Formula, Symmetry, Functional, Result
cubic O7 Pt2 Zn2, #227, r2SCAN, unscreened Drude plasma energy 1.97 eV; opaque-surface solar absorptance α_sol 74 %; visible light transmittance of a 10 nm film 82 %; mean imaginary part of the interband dielectric function from 800 to 2500 nm 7.7
orthorhombic Au3 Ga1, #63, r2SCAN, unscreened Drude plasma energy 6.48 eV; lowest bare plasma energy over all polarisations 6.06 eV; −Re(ε)/Im(ε) at a wavelength of 633 nm 0.92; opaque-surface solar absorptance α_sol 25 %; visible light transmittance of a 10 nm film 22 %; spectral width of the indefinite-permittivity range 0.00 eV
La2Rh3PdSn4, P-4m2, r2SCAN, unscreened Drude plasma energy 3.99 eV; lowest bare plasma energy over all polarisations 2.50 eV; lowest-energy plasmon 13.19 eV; −Re(ε)/Im(ε) at a wavelength of 633 nm 0.06; opaque-surface solar absorptance α_sol 42 %; visible light transmittance of a 10 nm film 37 %
CaSc2Zn9, R-3m, r2SCAN, unscreened Drude plasma energy 4.60 eV; lowest bare plasma energy over all polarisations 4.30 eV; lowest-energy plasmon 12.08 eV; −Re(ε)/Im(ε) at a wavelength of 633 nm 0.72; opaque-surface solar absorptance α_sol 35 %; visible light transmittance of a 10 nm film 39 %
cubic Ge3 Pa1, #221, r2SCAN, unscreened Drude plasma energy 7.14 eV; lowest-energy plasmon 16.95 eV; −Re(ε)/Im(ε) at a wavelength of 633 nm 0.01; opaque-surface solar absorptance α_sol 34 %; visible light transmittance of a 10 nm film 19 %; mean imaginary part of the interband dielectric function from 800 to 2500 nm 26
orthorhombic Au1 Ca1 Ga1 Sr1, #38, r2SCAN, unscreened Drude plasma energy 4.09 eV; lowest bare plasma energy over all polarisations 2.62 eV; lowest-energy plasmon 9.37 eV; −Re(ε)/Im(ε) at a wavelength of 633 nm 0.75; opaque-surface solar absorptance α_sol 38 %; visible light transmittance of a 10 nm film 47 %
Mg8In2Ga, Immm, r2SCAN, unscreened Drude plasma energy 5.18 eV; lowest bare plasma energy over all polarisations 5.03 eV; lowest-energy plasmon 11.54 eV; −Re(ε)/Im(ε) at a wavelength of 633 nm 0.70; opaque-surface solar absorptance α_sol 25 %; visible light transmittance of a 10 nm film 10 %
trigonal Ca6 Ir1 Pt1, #163, r2SCAN, unscreened Drude plasma energy 2.30 eV; lowest-energy plasmon 9.92 eV; −Re(ε)/Im(ε) at a wavelength of 633 nm 0.69; opaque-surface solar absorptance α_sol 41 %; visible light transmittance of a 10 nm film 49 %; spectral width of the indefinite-permittivity range 0.00 eV